Within DFT-HSE06, LiGaSTe [Cc, no. 9] (remark: doubtful) is found to have a hole mass (harmonic mean over directions) of 0.550 m_e.